Relaxed structures from a DFT study of N on As's site at the Ga core of the Lomer edge dislocation in GaAs (F-43m)

They can include metastable forms and reference structures, such as a clean host or a free molecule. Learned potentials proposed many of the starting structures, and made any amorphous part.

The defect in the dipole's cell (As279Ga280N, charge -2), relaxed in r2SCAN:
560
Lattice="19.9079 -20.1493 -2.0116 19.9108 20.1493 1.9971 0 0 16.0337" pbc="T T T"
Ga 19.947 -17.997 -0.01
As 22.042 -16.562 -0.011
As 18.086 -16.486 -0.008
Ga 24.438 -12.293 -0.011
Ga 20.45 -12.238 -0.008
Ga 16.541 -12.132 -0.009
Ga 12.628 -11.98 -0.005
As 26.51 -10.895 -0.012
As 22.464 -10.808 -0.008
As 10.612 -10.675 -0.004
As 14.63 -10.668 -0.006
As 18.532 -10.749 -0.009
Ga 8.624 -6.674 -0.012
Ga 12.563 -6.628 0.024
Ga 16.501 -6.569 -0.012
Ga 20.37 -6.47 -0.008
Ga 24.39 -6.463 -0.01
Ga 28.488 -6.392 -0.011
Ga 32.57 -6.393 -0.012
As 10.568 -5.309 0.032
As 14.506 -5.233 -0.015
As 18.35 -5.033 -0.006
As 22.32 -5.024 -0.009
As 26.368 -4.977 -0.008
As 34.691 -4.978 -0.015
As 30.529 -4.878 -0.012
Ga 5.555 -0.809 -0.003
Ga 15.636 -0.818 -0.005
Ga 1.547 -0.736 -0.001
Ga 19.673 -0.736 -0.008
Ga 23.724 -0.695 -0.007
Ga 37.324 -0.693 -0.017
Ga 27.791 -0.628 -0.011
Ga 33.264 -0.626 -0.012
As 6.797 -5.135 0.062
Ga 11.766 -1.281 0.054
As 7.782 0.429 0.06
Ga 9.324 -1.467 0.331
As 19.559 -19.402 1.992
Ga 18.304 -15.076 1.997
Ga 22.259 -15.142 1.994
As 20.34 -13.657 1.997
As 24.349 -13.746 1.995
As 16.475 -13.509 1.996
Ga 18.532 -9.357 1.996
Ga 22.466 -9.361 1.996
Ga 26.506 -9.405 1.992
Ga 10.607 -9.332 2
Ga 14.619 -9.322 1.998
As 8.605 -8.012 2.001
As 12.611 -8.007 1.999
As 16.576 -7.931 1.998
As 20.473 -7.898 1.996
As 24.473 -7.927 1.995
As 28.508 -7.891 1.993
Ga 10.431 -3.877 1.999
Ga 14.386 -3.905 1.998
Ga 7.232 -3.628 1.998
Ga 18.14 -3.617 1.997
Ga 22.125 -3.59 1.995
Ga 26.23 -3.515 1.996
Ga 34.838 -3.516 1.989
Ga 30.534 -3.371 1.993
N 8.905 -2.616 1.998
As 12.429 -2.578 2
As 5.284 -2.21 2.001
As 16.073 -2.214 1.997
As 20.031 -2.143 1.996
As 24.053 -2.117 1.998
As 37.024 -2.118 1.987
As 28.22 -2.013 1.993
As 32.847 -2.013 1.992
Ga 8.152 1.901 2
Ga 13.018 1.912 1.999
Ga 4.05 2.1 2.003
Ga 17.163 2.103 1.996
Ga 21.183 2.149 1.998
Ga 25.103 2.212 1.994
Ga 35.947 2.219 1.99
Ga 28.793 2.668 1.995
Ga 32.265 2.67 1.99
As 10.597 3.101 2
As 6.232 3.469 2.001
As 14.973 3.46 1.998
As 19.087 3.584 1.999
As 23.05 3.654 1.995
As 26.767 3.924 1.995
As 34.286 3.933 1.989
As 30.528 4.268 1.992
Ga 8.602 7.714 2
Ga 12.631 7.714 2
Ga 16.708 7.861 2
Ga 20.697 7.915 1.996
Ga 24.595 8.006 1.997
Ga 28.51 8.164 1.993
As 10.617 9.235 2
As 14.633 9.254 2.001
As 18.683 9.344 1.997
As 22.616 9.406 1.998
As 26.504 9.468 1.995
Ga 24.703 13.649 2.034
Ga 16.763 13.688 2
Ga 20.788 13.686 2.001
As 18.835 15.129 2
As 22.81 15.127 1.999
Ga 9.323 -1.469 3.666
As 6.797 -5.134 3.938
Ga 11.765 -1.281 3.946
As 7.782 0.429 3.941
Ga 19.951 -18 3.997
As 22.051 -16.568 3.996
As 18.09 -16.488 4
Ga 24.437 -12.293 3.999
Ga 20.45 -12.238 4.002
Ga 16.541 -12.132 4.001
Ga 12.628 -11.98 4.002
As 26.511 -10.897 3.996
As 22.464 -10.808 4.001
As 10.612 -10.675 4.003
As 14.63 -10.668 4.002
As 18.533 -10.749 4.002
Ga 8.624 -6.673 4.013
Ga 12.563 -6.627 3.973
Ga 16.501 -6.569 4.008
Ga 20.371 -6.471 4
Ga 24.39 -6.464 3.999
Ga 28.488 -6.393 3.998
Ga 32.57 -6.394 3.996
As 10.569 -5.309 3.967
As 14.506 -5.232 4.012
As 18.35 -5.034 4.001
As 22.32 -5.024 3.999
As 26.368 -4.977 4.001
As 34.691 -4.978 3.993
As 30.529 -4.878 3.997
Ga 5.556 -0.809 4.006
Ga 15.635 -0.819 4
Ga 1.548 -0.736 4.007
Ga 19.672 -0.736 3.999
Ga 23.724 -0.695 4.001
Ga 37.324 -0.694 3.991
Ga 27.792 -0.628 3.996
Ga 33.264 -0.626 3.996
As 13.411 0.508 3.994
As 3.677 0.697 4.006
As 17.522 0.693 3.998
As 21.571 0.747 4.002
As 25.604 0.835 3.998
As 35.449 0.841 3.994
As 29.283 1.331 4
As 31.775 1.332 3.994
Ga 10.612 4.627 4
Ga 6.407 4.903 4.007
Ga 14.823 4.906 4.001
Ga 18.881 5.01 4.002
Ga 22.834 5.064 3.999
Ga 26.678 5.296 3.999
Ga 34.374 5.304 3.993
Ga 30.526 5.567 3.997
As 8.582 6.207 4.004
As 12.646 6.207 4.003
As 16.791 6.406 4.003
As 20.804 6.492 3.999
As 24.663 6.628 4
As 28.516 6.83 3.997
As 32.534 6.835 3.995
Ga 10.619 10.743 4.004
Ga 14.64 10.745 4.005
Ga 18.684 10.791 4.001
Ga 22.621 10.804 4
Ga 26.521 10.814 3.999
As 16.675 12.223 4.002
As 24.581 12.231 3.999
As 12.638 12.258 4.004
As 20.676 12.256 4.001
Ga 23.095 16.533 4
Ga 19.058 16.564 4.002
As 21.177 18 4
As 8.773 -2.494 5.901
As 19.551 -19.398 6.003
Ga 18.306 -15.077 6.005
Ga 22.262 -15.145 6.001
As 24.361 -13.764 5.993
As 20.343 -13.659 6.005
As 16.476 -13.51 6.005
Ga 18.531 -9.358 6.008
Ga 22.467 -9.364 6.007
Ga 26.506 -9.407 6.001
Ga 10.614 -9.329 6.005
Ga 14.605 -9.307 5.996
As 8.604 -8.018 6.01
As 12.599 -7.98 5.985
As 16.575 -7.932 6.012
As 20.473 -7.899 6.005
As 24.473 -7.928 6.004
As 28.507 -7.893 6.002
Ga 10.58 -4.029 6.003
Ga 6.855 -3.873 6.004
Ga 14.363 -3.846 5.998
Ga 18.151 -3.618 6.004
Ga 22.129 -3.59 6.003
Ga 26.231 -3.515 6.004
Ga 34.819 -3.516 5.998
Ga 30.528 -3.373 6
As 12.402 -2.506 5.984
As 5.126 -2.22 6.004
As 16.095 -2.207 6.003
As 20.039 -2.142 6.003
As 24.057 -2.117 6.006
As 36.99 -2.115 5.995
As 28.22 -2.013 6.001
As 32.832 -2.012 6
Ga 8.22 1.831 5.971
Ga 13.029 1.902 5.998
Ga 4.062 2.094 6.008
Ga 17.168 2.101 6.002
Ga 21.186 2.149 6.006
Ga 25.105 2.212 6.003
Ga 35.949 2.218 5.999
Ga 28.794 2.668 6.004
Ga 32.266 2.67 5.997
As 10.616 3.092 6.002
As 6.275 3.418 5.983
As 14.978 3.457 6.001
As 19.09 3.584 6.006
As 23.051 3.654 6.003
As 26.768 3.924 6.004
As 34.288 3.932 5.997
As 30.53 4.268 6.001
Ga 8.602 7.712 6.008
Ga 12.631 7.713 6.008
Ga 16.708 7.86 6.007
Ga 20.697 7.915 6.004
Ga 24.595 8.005 6.003
Ga 28.51 8.164 6.002
As 10.617 9.234 6.008
As 14.633 9.253 6.008
As 18.683 9.343 6.004
As 22.615 9.405 6.002
As 26.504 9.468 6.002
Ga 24.704 13.649 5.964
Ga 16.763 13.687 6.005
Ga 20.788 13.685 6.001
As 18.835 15.129 6.004
As 22.811 15.126 6
Ga 19.947 -17.997 8.008
As 22.047 -16.567 8.006
As 18.086 -16.485 8.011
Ga 24.447 -12.312 8.006
Ga 20.451 -12.24 8.01
Ga 16.537 -12.127 8.005
Ga 12.629 -11.978 8.01
As 26.512 -10.901 8.005
As 18.533 -10.75 8.011
As 22.471 -10.819 8.008
As 10.614 -10.671 8.01
As 14.626 -10.659 8.003
Ga 8.624 -6.677 8.015
Ga 12.584 -6.661 8.007
Ga 16.488 -6.551 8.008
Ga 20.37 -6.47 8.008
Ga 24.39 -6.464 8.007
Ga 28.485 -6.393 8.005
Ga 32.565 -6.394 8.004
As 10.597 -5.353 8.012
As 6.725 -5.221 8.014
As 14.49 -5.21 8.005
As 18.351 -5.032 8.009
As 22.32 -5.024 8.007
As 26.367 -4.978 8.009
As 34.682 -4.979 8.001
As 30.525 -4.878 8.005
Ga 9.389 -1.242 7.963
Ga 11.823 -1.242 8.001
Ga 5.543 -0.833 8.009
Ga 15.67 -0.817 8.01
Ga 1.535 -0.738 8.016
Ga 19.687 -0.736 8.008
Ga 23.73 -0.695 8.01
Ga 37.316 -0.694 8
Ga 27.794 -0.628 8.006
Ga 33.258 -0.626 8.005
As 7.741 0.517 8.008
As 13.47 0.527 8.007
As 3.677 0.693 8.014
As 17.547 0.7 8.008
As 21.581 0.749 8.01
As 25.608 0.836 8.007
As 35.444 0.842 8.003
As 29.283 1.333 8.009
As 31.774 1.334 8.003
Ga 10.613 4.621 8.01
Ga 6.422 4.875 7.998
Ga 14.824 4.903 8.007
Ga 18.882 5.009 8.01
Ga 22.835 5.064 8.007
Ga 26.678 5.297 8.008
Ga 34.375 5.305 8.002
Ga 30.527 5.568 8.006
As 8.585 6.2 8.009
As 12.647 6.203 8.01
As 16.791 6.404 8.01
As 20.804 6.491 8.007
As 24.663 6.629 8.008
As 28.516 6.831 8.007
As 32.535 6.836 8.004
Ga 10.618 10.741 8.013
Ga 14.64 10.744 8.012
Ga 18.685 10.791 8.007
Ga 22.633 10.819 7.994
Ga 26.513 10.818 8.004
As 16.675 12.223 8.009
As 12.638 12.256 8.012
As 20.677 12.258 8.005
As 24.591 12.258 7.977
Ga 22.984 16.534 8.01
Ga 19.009 16.559 8.01
As 21.093 18.007 8.008
As 19.552 -19.399 10.011
Ga 18.302 -15.072 10.014
Ga 22.262 -15.146 10.011
As 24.361 -13.764 10.018
As 20.343 -13.66 10.013
As 16.472 -13.503 10.014
Ga 22.466 -9.364 10.009
Ga 26.505 -9.407 10.008
Ga 10.613 -9.331 10.016
Ga 14.616 -9.321 10.014
Ga 18.526 -9.349 10.012
As 8.601 -8.02 10.017
As 12.613 -8.002 10.015
As 16.569 -7.921 10.014
As 20.473 -7.898 10.011
As 24.472 -7.928 10.01
As 28.506 -7.892 10.009
Ga 10.6 -4.022 10.016
Ga 6.846 -3.859 10.017
Ga 14.376 -3.855 10.015
Ga 18.158 -3.618 10.014
Ga 22.132 -3.591 10.011
Ga 26.232 -3.516 10.013
Ga 34.815 -3.517 10.006
Ga 30.527 -3.373 10.009
As 8.784 -2.498 10.017
As 12.425 -2.507 10.017
As 5.114 -2.218 10.018
As 16.104 -2.21 10.015
As 20.045 -2.142 10.013
As 24.059 -2.117 10.015
As 36.986 -2.116 10.004
As 28.221 -2.013 10.01
As 32.83 -2.012 10.009
Ga 8.193 1.897 10.018
Ga 13.045 1.904 10.016
Ga 4.055 2.092 10.02
Ga 17.176 2.103 10.014
Ga 21.189 2.15 10.015
Ga 25.106 2.213 10.012
Ga 35.946 2.218 10.008
Ga 28.794 2.67 10.013
Ga 32.265 2.672 10.007
As 10.616 3.096 10.017
As 6.248 3.451 10.018
As 14.986 3.463 10.015
As 19.095 3.588 10.017
As 23.054 3.656 10.013
As 26.768 3.927 10.013
As 34.287 3.934 10.007
As 30.529 4.27 10.011
Ga 8.601 7.705 10.017
Ga 12.631 7.709 10.016
Ga 16.707 7.858 10.015
Ga 20.7 7.92 10.007
Ga 24.593 8.008 10.011
Ga 28.51 8.17 10.008
As 10.616 9.23 10.016
As 14.632 9.251 10.016
As 18.682 9.343 10.011
As 22.617 9.414 10.001
As 26.501 9.471 10.009
Ga 24.642 13.591 10.008
Ga 16.751 13.684 10.015
Ga 20.766 13.678 10.013
As 18.816 15.125 10.014
As 22.782 15.114 10.01
Ga 19.951 -17.999 12.016
As 22.051 -16.568 12.015
As 18.089 -16.487 12.018
Ga 24.436 -12.293 12.012
Ga 20.448 -12.237 12.015
Ga 16.535 -12.126 12.02
Ga 12.628 -11.978 12.02
As 26.51 -10.897 12.012
As 22.462 -10.808 12.016
As 10.614 -10.67 12.022
As 14.624 -10.658 12.026
As 18.531 -10.748 12.014
Ga 8.624 -6.677 12.02
Ga 12.584 -6.66 12.024
Ga 16.488 -6.552 12.02
Ga 20.371 -6.472 12.016
Ga 24.389 -6.464 12.015
Ga 28.485 -6.393 12.014
Ga 32.565 -6.394 12.013
As 10.598 -5.352 12.021
As 6.725 -5.221 12.02
As 14.49 -5.21 12.025
As 18.351 -5.033 12.018
As 22.32 -5.024 12.016
As 26.367 -4.978 12.017
As 34.681 -4.979 12.01
As 30.525 -4.878 12.013
Ga 11.824 -1.242 12.032
Ga 5.542 -0.834 12.027
Ga 15.67 -0.817 12.019
Ga 1.535 -0.738 12.024
Ga 19.687 -0.736 12.017
Ga 23.729 -0.695 12.019
Ga 37.316 -0.695 12.009
Ga 27.794 -0.628 12.014
Ga 33.258 -0.627 12.013
As 7.741 0.517 12.027
As 13.47 0.527 12.024
As 3.677 0.693 12.026
As 17.546 0.7 12.018
As 21.581 0.749 12.02
As 25.608 0.836 12.016
As 35.444 0.842 12.012
As 29.283 1.332 12.016
As 31.774 1.334 12.011
Ga 10.613 4.622 12.023
Ga 6.422 4.875 12.038
Ga 14.825 4.904 12.023
Ga 18.886 5.015 12.021
Ga 22.835 5.067 12.017
Ga 26.678 5.301 12.016
Ga 34.374 5.306 12.011
Ga 30.526 5.571 12.014
As 8.585 6.2 12.024
As 12.647 6.203 12.022
As 16.793 6.406 12.022
As 20.808 6.501 12.017
As 24.662 6.633 12.017
As 28.516 6.837 12.015
As 32.535 6.838 12.013
Ga 10.616 10.741 12.02
Ga 14.636 10.743 12.021
Ga 18.677 10.789 12.017
Ga 22.609 10.794 12.017
Ga 26.509 10.814 12.015
As 16.668 12.221 12.018
As 24.562 12.222 12.016
As 12.634 12.256 12.02
As 20.666 12.252 12.017
Ga 22.973 16.524 12.016
Ga 19.003 16.558 12.018
As 21.089 18.005 12.017
Ga 9.389 -1.242 12.07
As 19.558 -19.401 14.021
Ga 18.304 -15.076 14.021
Ga 22.258 -15.141 14.017
As 20.339 -13.657 14.02
As 24.349 -13.746 14.016
As 16.474 -13.509 14.021
Ga 18.531 -9.357 14.018
Ga 22.465 -9.36 14.021
Ga 26.506 -9.405 14.017
Ga 10.614 -9.329 14.028
Ga 14.604 -9.307 14.033
As 8.604 -8.018 14.024
As 12.599 -7.98 14.046
As 16.575 -7.932 14.018
As 20.472 -7.897 14.021
As 24.472 -7.927 14.02
As 28.507 -7.891 14.018
Ga 10.581 -4.028 14.029
Ga 6.855 -3.873 14.029
Ga 14.363 -3.846 14.032
Ga 18.151 -3.619 14.023
Ga 22.129 -3.591 14.02
Ga 26.231 -3.516 14.021
Ga 34.819 -3.516 14.014
Ga 30.528 -3.373 14.018
As 12.403 -2.506 14.049
As 5.126 -2.22 14.032
As 16.095 -2.208 14.026
As 20.039 -2.142 14.022
As 24.057 -2.117 14.023
As 36.99 -2.116 14.013
As 28.22 -2.014 14.019
As 32.832 -2.012 14.018
Ga 13.03 1.902 14.033
Ga 4.062 2.094 14.031
Ga 17.17 2.102 14.023
Ga 21.186 2.15 14.024
Ga 25.104 2.213 14.019
Ga 35.949 2.218 14.016
Ga 28.793 2.67 14.021
Ga 32.266 2.671 14.015
As 10.616 3.092 14.031
As 14.979 3.458 14.029
As 19.091 3.586 14.024
As 23.051 3.656 14.02
As 26.768 3.926 14.019
As 34.287 3.933 14.015
As 30.529 4.27 14.017
Ga 8.602 7.712 14.025
Ga 12.631 7.713 14.025
Ga 16.709 7.861 14.026
Ga 20.7 7.921 14.027
Ga 24.593 8.008 14.023
Ga 28.509 8.17 14.021
As 10.616 9.234 14.025
As 14.632 9.254 14.026
As 18.683 9.345 14.024
As 22.617 9.415 14.033
As 26.5 9.472 14.022
Ga 24.642 13.591 14.023
Ga 16.751 13.684 14.023
Ga 20.767 13.679 14.022
As 18.816 15.125 14.023
As 22.782 15.114 14.022
As 8.773 -2.494 14.133
Ga 8.22 1.831 14.064
As 6.275 3.418 14.053
As 13.411 0.508 16.037
As 3.677 0.697 16.033
As 17.523 0.694 16.027
As 21.572 0.747 16.028
As 25.604 0.836 16.023
As 35.449 0.841 16.02
As 29.282 1.331 16.024
As 31.774 1.332 16.019
Ga 10.612 4.627 16.033
Ga 6.407 4.903 16.028
Ga 14.823 4.906 16.029
Ga 18.881 5.01 16.029
Ga 22.834 5.065 16.025
Ga 26.677 5.297 16.024
Ga 34.374 5.305 16.019
Ga 30.526 5.568 16.022
As 8.582 6.207 16.03
As 12.646 6.207 16.029
As 16.791 6.406 16.03
As 20.803 6.492 16.026
As 24.662 6.629 16.026
As 28.515 6.831 16.022
As 32.534 6.836 16.021
Ga 10.618 10.743 16.029
Ga 14.64 10.745 16.03
Ga 18.685 10.793 16.028
Ga 22.633 10.82 16.04
Ga 26.512 10.818 16.026
As 16.675 12.223 16.029
As 12.638 12.258 16.029
As 20.677 12.259 16.03
Ga 22.984 16.534 16.023
Ga 19.009 16.559 16.027
As 21.093 18.007 16.026
As 24.592 12.258 16.055
